Simulation summary

Task: estimate the r2SCAN result for Cs2Ru2O9 (R-3m).
Answer: formation energy -0.9 eV/atom

Task: estimate the HSE06 result for rock-salt LiCl (Fm-3m).
Answer: magnetic moment 0.0 μB/atom